{"compound": "La2Au4SnGe3", "space_group": "P-4m2", "method": "r2SCAN", "La 5d PDOS at EF (states/eV/La atom)": 0.54, "La 4f PDOS at EF (states/eV/La atom)": 0.11, "Au 5d PDOS at EF (states/eV/Au atom)": 0.11, "Sn 5s PDOS at EF (states/eV/Sn atom)": 0.059, "Sn 5p PDOS at EF (states/eV/Sn atom)": 0.36, "Ge 4s PDOS at EF (states/eV/Ge atom)": 0.049}
{"compound": "tetragonal Ba₂NiN₂", "space_group": "I4/mmm", "method": "r2SCAN", "CBM effective mass [m_e]": 0.52}
{"compound": "D019 MgCd₃", "space_group": "P6₃/mmc", "method": "r2SCAN", "compression modulus [GPa]": 54, "experiment": "bulk modulus 40.1 GPa (Voigt average from measured stiffnesses)"}
{"compound": "hexagonal GdCuSi", "space_group": "P6₃/mmc", "method": "r2SCAN", "Gd 5d PDOS at EF (states/eV/Gd atom)": 0.85, "Gd 4f PDOS at EF (states/eV/Gd atom)": 0.016, "Cu 3d PDOS at EF (states/eV/Cu atom)": 0.10, "Si 3p PDOS at EF (states/eV/Si atom)": 0.25}
{"compound": "KYHgSe3", "space_group": "Cmcm", "method": "r2SCAN+rVV10 shifted to the HSE06 gap", "calculated absorption onset energy minus bandgap [eV]": 0.10, "absorption threshold for vertical transitions at α = 10 μm⁻¹ [eV]": 3.24, "direct absorption coefficient at 589 nm [per μm]": 0.00, "maximum theoretical PV efficiency for a 0.5-micrometer-thick absorber (direct absorption only) [%]": 15.9}
{"compound": "monoclinic Ca₂PdSi", "space_group": "P2₁/m", "method": "r2SCAN", "E_form [eV/atom]": -0.67}
{"compound": "hexagonal Ca₂Zn₂GeSi", "space_group": "P6̄m2", "method": "r2SCAN", "reflectance (λ = 450 nm) [%]": 48, "reflectance (λ = 550 nm) [%]": 59, "reflectance (λ = 633 nm) [%]": 58, "reflectance (λ = 650 nm) [%]": 56}
{"compound": "Mo3MnAl2C2", "space_group": "P3m1", "method": "r2SCAN", "magnetisation μ0M [T]": 0.25, "electron spin polarisation at εF [%]": -30}
{"compound": "Tl3In3VBr8", "space_group": "R-3m", "method": "r2SCAN+U+rVV10", "maximum spin moment within an atomic sphere [μB]": 2.62}
{"compound": "Rb3NbTe2Se2", "space_group": "Fmm2", "method": "r2SCAN+rVV10 shifted to the HSE06 gap", "n∞": 2.26, "ε_inf": 5.10, "real refractive index (589 nm)": 2.66, "long-wavelength Δn": 0.071, "optical anisotropy Δn (589 nm)": 0.362, "absorption threshold for vertical transitions at α = 1 μm⁻¹ [eV]": 2.14}
{"compound": "orthorhombic LaAu₂Zn", "space_group": "Pnma", "method": "r2SCAN", "imaginary dielectric function ε2 (interband only) at 3 eV": 8.8, "imaginary dielectric function ε2 (interband only) at 5 eV": 8.3}
{"compound": "triclinic BaSiAs₃", "space_group": "P1", "method": "r2SCAN+rVV10", "EF-referenced center of mass of the occupied As 4p partial DOS [eV]": -2.83}